Relaxed structures from a DFT study of interstitial H at the 1/2⟨111⟩ edge dislocation in W (Im-3m)

They can include metastable forms and reference structures, such as a clean host or a free molecule. Learned potentials proposed many of the starting structures, and made any amorphous part.

The defect in the dipole's cell (HW609), relaxed in PBEsol with the first 426 atoms held:
610
Lattice="39.8148 0 0 0.4843 31.2347 -2.5757 0 0 7.7272" pbc="T T T"
W 19.298 15.622 -1.289
W 0.711 15.689 -1.291
W 3.355 15.82 -1.294
W 16.659 15.759 -1.286
W 6.01 15.929 -1.294
W 14.012 15.882 -1.284
W 8.679 15.984 -1.291
W 11.351 15.967 -1.287
W 19.429 20.182 -1.291
W 3.272 20.339 -1.292
W 16.762 20.297 -1.286
W 5.967 20.417 -1.292
W 11.377 20.444 -1.288
W 14.076 20.389 -1.286
W 8.672 20.455 -1.29
W 3.152 24.807 -1.289
W 16.925 24.777 -1.291
W 5.909 24.88 -1.291
W 8.663 24.918 -1.29
W 11.415 24.911 -1.289
W 14.168 24.861 -1.289
W 19.92 29.047 -1.291
W 40.011 29.091 -1.287
W 3.028 29.21 -1.289
W 17.08 29.177 -1.29
W 5.849 29.31 -1.29
W 14.257 29.289 -1.29
W 8.653 29.368 -1.291
W 11.45 29.361 -1.29
W 5.374 9.097 -0.057
W 7.901 9.272 -0.063
W 0.574 0.068 -0.001
W 17.627 0.074 -0.002
W 3.426 0.197 -0.001
W 14.772 0.211 -0.003
W 6.273 0.311 -0.003
W 11.928 0.324 0
W 9.102 0.365 -0.002
W 26.237 4.12 -0.001
W 29.012 4.095 0
W 31.789 4.123 0.001
W 23.455 4.192 0
W 34.573 4.195 0
W 20.657 4.295 0.002
W 37.372 4.295 -0.003
W 0.37 4.408 -0.006
W 17.84 4.415 0.005
W 3.21 4.536 -0.01
W 14.991 4.553 0.006
W 6.105 4.687 -0.01
W 12.079 4.715 -0.001
W 9.093 4.819 0
W 23.569 8.638 -0.002
W 26.292 8.576 -0.002
W 29.019 8.553 -0.001
W 31.748 8.574 0.001
W 34.474 8.634 0.002
W 20.855 8.729 0.001
W 37.193 8.722 -0.002
W 18.154 8.838 0.008
W 39.901 8.827 -0.008
W 2.76 8.949 -0.023
W 15.489 8.968 0.026
W 10.375 9.293 0.041
W 23.664 13.137 -0.005
W 26.338 13.055 -0.004
W 34.39 13.124 0.003
W 37.052 13.234 0.002
W 21.007 13.252 -0.003
W 18.364 13.384 -0.001
W 39.701 13.363 0
W 2.523 13.502 -0.004
W 15.731 13.528 0.002
W 5.157 13.643 -0.005
W 7.801 13.742 -0.004
W 13.098 13.666 0.002
W 10.452 13.753 0
W 18.472 17.949 0.001
W 39.592 17.923 -0.003
W 2.43 18.047 -0.005
W 5.097 18.148 -0.005
W 15.82 18.071 0.002
W 7.779 18.21 -0.003
W 10.468 18.217 0
W 13.151 18.166 0.002
W 18.644 22.481 -0.005
W 2.308 22.552 -0.002
W 5.031 22.632 -0.004
W 15.933 22.578 -0.001
W 7.758 22.681 -0.003
W 10.486 22.687 -0.001
W 13.212 22.651 0
W 18.875 26.91 -0.005
W 2.158 26.983 0
W 16.072 27.02 -0.002
W 4.952 27.076 -0.002
W 7.733 27.134 -0.003
W 10.508 27.145 -0.002
W 13.285 27.104 -0.001
W 21.919 31.124 0
W 38.972 31.217 -0.001
W 12.895 9.13 0.063
W 7.845 6.914 1.249
W 22.458 2.027 1.288
W 36.509 2.071 1.286
W 19.623 2.152 1.289
W 39.346 2.193 1.285
W 2.385 2.325 1.284
W 16.77 2.29 1.288
W 13.895 2.44 1.286
W 5.261 2.468 1.286
W 8.141 2.579 1.282
W 11.014 2.568 1.288
W 28.098 6.325 1.287
W 30.85 6.332 1.288
W 22.591 6.436 1.289
W 25.346 6.362 1.287
W 33.605 6.383 1.288
W 19.829 6.534 1.292
W 36.365 6.465 1.286
W 17.058 6.646 1.3
W 39.13 6.564 1.281
W 2.091 6.674 1.271
W 4.908 6.789 1.259
W 14.248 6.765 1.31
W 11.331 6.902 1.325
W 25.418 10.831 1.284
W 28.12 10.79 1.286
W 30.826 10.796 1.288
W 33.528 10.847 1.29
W 22.728 10.913 1.284
W 36.219 10.936 1.29
W 20.054 11.022 1.287
W 38.894 11.047 1.287
W 17.401 11.149 1.293
W 1.731 11.175 1.279
W 4.355 11.326 1.27
W 14.775 11.3 1.302
W 6.958 11.479 1.267
W 9.565 11.543 1.288
W 12.173 11.461 1.306
W 22.818 15.442 1.283
W 20.178 15.576 1.285
W 38.766 15.598 1.287
W 1.592 15.734 1.284
W 17.539 15.714 1.289
W 14.896 15.844 1.292
W 4.239 15.86 1.281
W 12.24 15.945 1.29
W 6.899 15.955 1.283
W 9.57 15.986 1.287
W 1.483 20.271 1.284
W 17.653 20.261 1.288
W 4.169 20.369 1.283
W 6.868 20.435 1.285
W 12.278 20.431 1.289
W 14.973 20.361 1.29
W 9.574 20.457 1.287
W 1.309 24.746 1.289
W 17.845 24.745 1.283
W 4.072 24.835 1.286
W 15.086 24.836 1.286
W 6.828 24.898 1.285
W 9.58 24.921 1.286
W 12.332 24.899 1.287
W 1.141 29.131 1.288
W 18.025 29.135 1.285
W 3.97 29.246 1.286
W 6.786 29.336 1.285
W 12.383 29.343 1.285
W 15.196 29.255 1.286
W 9.586 29.374 1.285
W 3.644 8.994 2.544
W 6.228 9.16 2.504
W 8.746 9.3 2.54
W 18.579 0.028 2.575
W 1.525 0.112 2.575
W 4.377 0.238 2.574
W 15.724 0.166 2.573
W 7.218 0.338 2.571
W 12.874 0.291 2.574
W 10.042 0.362 2.574
W 27.163 4.106 2.575
W 29.937 4.099 2.576
W 32.716 4.143 2.576
W 24.384 4.164 2.575
W 35.505 4.226 2.575
W 21.591 4.258 2.577
W 38.308 4.331 2.572
W 1.313 4.449 2.568
W 18.781 4.373 2.579
W 15.946 4.505 2.583
W 4.167 4.583 2.566
W 7.089 4.737 2.574
W 13.058 4.661 2.581
W 10.076 4.81 2.566
W 24.476 8.614 2.573
W 27.2 8.563 2.574
W 29.928 8.555 2.576
W 32.656 8.59 2.577
W 21.758 8.696 2.575
W 35.381 8.661 2.577
W 19.052 8.8 2.581
W 38.098 8.755 2.572
W 0.982 8.865 2.564
W 16.375 8.921 2.593
W 13.754 9.07 2.625
W 11.222 9.255 2.642
W 27.232 13.038 2.573
W 24.554 13.105 2.571
W 32.607 13.068 2.578
W 21.891 13.211 2.572
W 35.28 13.158 2.579
W 19.244 13.339 2.574
W 37.936 13.276 2.577
W 0.766 13.408 2.574
W 16.608 13.479 2.577
W 3.401 13.55 2.571
W 13.976 13.623 2.578
W 6.037 13.683 2.571
W 11.336 13.732 2.577
W 8.685 13.758 2.573
W 19.353 17.905 2.576
W 0.66 17.966 2.572
W 16.705 18.033 2.577
W 3.317 18.084 2.57
W 14.043 18.138 2.578
W 5.99 18.174 2.571
W 8.675 18.219 2.573
W 11.364 18.205 2.576
W 16.838 22.548 2.574
W 3.215 22.581 2.572
W 14.12 22.63 2.576
W 5.939 22.653 2.572
W 8.667 22.688 2.573
W 11.395 22.68 2.575
W 3.09 27.016 2.574
W 17.005 26.986 2.572
W 5.88 27.1 2.573
W 8.658 27.144 2.573
W 11.433 27.137 2.574
W 14.212 27.08 2.574
W 20.015 31.216 2.575
W 3.022 6.712 3.841
W 5.87 6.835 3.829
W 5.223 11.382 3.842
W 7.826 11.514 3.846
W 23.399 1.989 3.863
W 20.57 2.109 3.864
W 37.454 2.111 3.861
W 0.48 2.236 3.86
W 17.724 2.243 3.864
W 3.342 2.372 3.86
W 14.856 2.39 3.862
W 6.223 2.512 3.862
W 11.973 2.532 3.86
W 9.099 2.584 3.859
W 26.263 6.345 3.862
W 29.015 6.322 3.863
W 31.768 6.345 3.864
W 23.51 6.408 3.863
W 34.524 6.407 3.863
W 20.75 6.499 3.866
W 37.286 6.497 3.86
W 0.238 6.599 3.854
W 17.984 6.607 3.872
W 15.193 6.724 3.884
W 8.96 6.919 3.85
W 12.319 6.864 3.899
W 26.318 10.813 3.861
W 29.022 10.786 3.862
W 31.728 10.808 3.864
W 23.624 10.882 3.859
W 34.427 10.874 3.866
W 20.943 10.983 3.861
W 37.113 10.971 3.865
W 18.283 11.105 3.866
W 39.78 11.088 3.86
W 2.609 11.222 3.852
W 15.648 11.246 3.874
W 13.041 11.413 3.883
W 10.437 11.53 3.874
W 21.058 15.53 3.86
W 39.646 15.643 3.862
W 18.419 15.668 3.863
W 2.473 15.778 3.858
W 15.778 15.802 3.867
W 5.124 15.897 3.857
W 13.127 15.916 3.867
W 7.788 15.974 3.86
W 10.46 15.981 3.864
W 18.542 20.222 3.863
W 2.377 20.306 3.859
W 15.868 20.331 3.865
W 5.068 20.395 3.859
W 7.77 20.447 3.861
W 13.178 20.412 3.865
W 10.476 20.453 3.863
W 18.767 24.71 3.857
W 2.231 24.778 3.863
W 16.005 24.808 3.861
W 4.99 24.859 3.861
W 7.746 24.911 3.861
W 10.498 24.919 3.862
W 13.25 24.882 3.862
W 18.971 29.092 3.86
W 2.086 29.171 3.863
W 16.137 29.217 3.861
W 4.91 29.28 3.861
W 13.319 29.319 3.861
W 7.72 29.356 3.861
W 10.518 29.371 3.861
W 16.676 0.12 5.149
W 5.325 0.277 5.149
W 13.822 0.253 5.149
W 8.161 0.356 5.148
W 36.438 4.259 5.149
W 39.246 4.369 5.146
W 2.259 4.491 5.142
W 5.133 4.634 5.141
W 11.078 4.768 5.137
W 25.384 8.593 5.149
W 39.001 8.79 5.146
W 1.873 8.905 5.135
W 4.513 9.043 5.108
W 7.064 9.223 5.073
W 28.128 13.027 5.149
W 25.445 13.078 5.147
W 22.777 13.173 5.147
W 20.125 13.295 5.148
W 1.645 13.455 5.149
W 4.278 13.598 5.146
W 6.918 13.717 5.147
W 1.544 18.008 5.147
W 4.206 18.118 5.146
W 6.884 18.195 5.147
W 17.742 22.515 5.148
W 4.122 22.608 5.147
W 6.848 22.669 5.148
W 17.939 26.949 5.147
W 6.806 27.119 5.148
W 9.583 27.148 5.149
W 15.141 27.052 5.149
W 39.438 0.025 5.15
W 2.475 0.155 5.151
W 10.984 0.347 5.151
W 25.311 4.14 5.151
W 28.088 4.098 5.151
W 30.863 4.108 5.152
W 22.524 4.224 5.152
W 33.644 4.167 5.151
W 19.72 4.334 5.154
W 16.896 4.459 5.158
W 14.028 4.606 5.156
W 8.095 4.783 5.159
W 28.11 8.556 5.15
W 30.838 8.562 5.152
W 33.565 8.611 5.153
W 22.663 8.666 5.15
W 36.287 8.69 5.151
W 19.952 8.763 5.154
W 17.263 8.878 5.163
W 14.616 9.017 5.187
W 12.057 9.2 5.225
W 9.556 9.3 5.156
W 33.499 13.094 5.154
W 36.167 13.195 5.154
W 38.819 13.319 5.152
W 17.486 13.431 5.151
W 14.854 13.577 5.154
W 12.218 13.703 5.154
W 9.568 13.762 5.15
W 20.233 17.86 5.15
W 17.589 17.992 5.153
W 14.932 18.106 5.154
W 9.572 18.221 5.15
W 12.259 18.189 5.153
W 1.403 22.52 5.151
W 15.027 22.606 5.151
W 9.577 22.69 5.15
W 12.304 22.668 5.151
W 1.223 26.947 5.152
W 4.022 27.047 5.15
W 12.358 27.123 5.15
W 20.968 31.17 5.151
W 35.567 2.032 6.438
W 21.515 2.067 6.44
W 18.675 2.197 6.44
W 38.399 2.151 6.436
W 1.431 2.28 6.436
W 15.814 2.339 6.439
W 4.301 2.42 6.437
W 12.933 2.49 6.436
W 7.182 2.55 6.436
W 10.057 2.582 6.439
W 27.181 6.332 6.438
W 29.933 6.325 6.439
W 24.428 6.383 6.439
W 32.686 6.362 6.44
W 35.444 6.435 6.438
W 21.671 6.467 6.441
W 38.208 6.53 6.435
W 1.163 6.636 6.426
W 18.907 6.569 6.446
W 3.961 6.749 6.413
W 6.849 6.882 6.393
W 27.219 10.799 6.437
W 29.924 10.788 6.439
W 32.629 10.825 6.441
W 21.835 10.947 6.436
W 24.52 10.855 6.435
W 35.324 10.903 6.442
W 38.005 11.008 6.439
W 0.849 11.131 6.433
W 19.167 11.063 6.44
W 16.523 11.196 6.447
W 3.483 11.273 6.424
W 6.089 11.435 6.417
W 8.694 11.537 6.429
W 21.938 15.485 6.435
W 37.886 15.553 6.44
W 16.128 6.685 6.456
W 13.293 6.811 6.466
W 10.273 6.922 6.451
W 13.906 11.357 6.457
W 11.304 11.501 6.455
W 27.292 19.741 -1.303
W 29.904 19.698 -1.275
W 32.51 19.803 -1.267
W 24.69 19.889 -1.305
W 22.073 20.048 -1.296
W 35.116 19.967 -1.275
W 37.749 20.11 -1.285
W 0.592 20.233 -1.29
W 28.209 24.308 -1.28
W 25.287 24.436 -1.313
W 34.64 24.492 -1.266
W 22.463 24.559 -1.305
W 37.436 24.606 -1.278
W 0.389 24.712 -1.285
W 19.688 24.674 -1.296
W 28.536 28.657 -1.291
W 31.414 28.693 -1.291
W 25.659 28.757 -1.287
W 34.294 28.823 -1.291
W 22.779 28.907 -1.289
W 37.164 28.963 -1.287
W 31.797 24.356 -1.241
W 26.542 22.043 -0.066
W 29.024 13.022 -0.001
W 31.712 13.047 0.002
W 26.378 17.539 -0.002
W 29.028 17.478 0.001
W 31.68 17.523 0.004
W 34.319 17.643 0.003
W 23.742 17.667 -0.004
W 21.111 17.813 -0.002
W 36.952 17.786 0.001
W 29.043 21.931 0.004
W 23.98 22.228 -0.033
W 34.088 22.195 0.041
W 36.726 22.336 0.014
W 21.333 22.366 -0.012
W 39.412 22.451 0.004
W 27.502 26.481 0.017
W 30.494 26.459 -0.019
W 24.56 26.643 -0.005
W 33.467 26.611 0.005
W 21.696 26.786 -0.007
W 36.338 26.752 0.006
W 39.165 26.874 0.003
W 27.611 30.896 -0.002
W 30.434 30.886 0
W 24.772 30.992 0
W 33.27 30.967 -0.002
W 36.12 31.087 -0.003
W 31.537 22.015 0.079
W 25.276 1.925 1.287
W 28.078 1.872 1.288
W 30.875 1.887 1.287
W 33.684 1.963 1.287
W 25.469 15.327 1.282
W 28.136 15.261 1.286
W 30.808 15.267 1.29
W 33.473 15.344 1.292
W 36.124 15.463 1.291
W 28.161 19.712 1.277
W 30.773 19.723 1.306
W 25.556 19.83 1.269
W 33.376 19.858 1.307
W 22.948 19.998 1.277
W 35.99 20.018 1.297
W 20.313 20.138 1.284
W 38.632 20.153 1.289
W 29.629 24.322 1.289
W 26.258 24.38 1.257
W 32.735 24.407 1.318
W 23.397 24.52 1.268
W 35.577 24.53 1.306
W 20.61 24.637 1.278
W 38.359 24.643 1.295
W 26.62 28.715 1.29
W 29.496 28.658 1.288
W 32.374 28.734 1.281
W 23.736 28.857 1.287
W 35.254 28.872 1.287
W 20.869 29.002 1.286
W 38.116 29.007 1.289
W 27.375 21.987 2.518
W 24.843 22.174 2.531
W 29.921 13.023 2.576
W 27.26 17.509 2.574
W 29.912 17.482 2.578
W 24.62 17.62 2.573
W 32.562 17.556 2.579
W 35.197 17.69 2.579
W 21.989 17.765 2.573
W 37.831 17.833 2.575
W 29.854 21.938 2.611
W 32.373 22.077 2.644
W 34.956 22.247 2.604
W 22.22 22.322 2.558
W 19.544 22.443 2.569
W 37.616 22.376 2.585
W 0.5 22.486 2.577
W 28.516 26.429 2.582
W 31.513 26.518 2.558
W 25.53 26.588 2.568
W 22.646 26.741 2.568
W 34.431 26.661 2.581
W 37.284 26.794 2.581
W 19.813 26.871 2.57
W 40.103 26.911 2.577
W 28.552 30.881 2.575
W 31.376 30.905 2.577
W 25.72 30.954 2.576
W 34.218 31.005 2.574
W 22.87 31.079 2.577
W 37.071 31.131 2.574
W 26.424 19.781 3.846
W 27.236 24.337 3.821
W 30.779 24.339 3.827
W 24.34 24.48 3.842
W 21.535 24.598 3.85
W 26.212 1.901 3.864
W 29.009 1.869 3.864
W 31.809 1.907 3.863
W 34.625 1.996 3.863
W 26.356 15.298 3.859
W 29.027 15.255 3.863
W 31.698 15.286 3.867
W 23.7 15.4 3.858
W 34.358 15.381 3.868
W 37.005 15.508 3.866
W 29.032 19.692 3.862
W 31.641 19.759 3.884
W 23.821 19.946 3.85
W 34.245 19.912 3.879
W 21.195 20.094 3.858
W 36.868 20.066 3.869
W 39.519 20.194 3.862
W 33.696 24.451 3.887
W 36.508 24.569 3.878
W 39.282 24.678 3.868
W 27.579 28.674 3.861
W 30.451 28.663 3.866
W 24.697 28.807 3.863
W 33.334 28.778 3.861
W 36.211 28.919 3.863
W 21.823 28.956 3.861
W 39.064 29.049 3.864
W 25.498 17.577 5.149
W 22.866 17.716 5.148
W 38.711 17.878 5.15
W 28.217 21.933 5.114
W 25.703 22.117 5.095
W 23.105 22.277 5.127
W 20.442 22.405 5.142
W 29.495 26.425 5.143
W 26.505 26.535 5.148
W 23.599 26.694 5.144
W 20.754 26.83 5.145
W 26.667 30.92 5.15
W 35.169 31.046 5.149
W 38.022 31.174 5.15
W 30.817 13.032 5.153
W 28.144 17.488 5.151
W 30.797 17.496 5.154
W 33.44 17.597 5.155
W 36.074 17.738 5.154
W 30.701 21.948 5.215
W 33.231 22.137 5.205
W 35.841 22.293 5.171
W 38.512 22.415 5.157
W 32.491 26.557 5.15
W 35.387 26.708 5.158
W 38.226 26.835 5.155
W 29.492 30.876 5.151
W 32.322 30.931 5.151
W 23.822 31.035 5.152
H 30.125 23.812 5.578
W 27.145 1.883 6.439
W 29.942 1.875 6.439
W 32.746 1.933 6.439
W 24.338 1.956 6.439
W 27.245 15.276 6.436
W 29.917 15.257 6.441
W 32.587 15.312 6.444
W 24.584 15.361 6.434
W 35.242 15.421 6.443
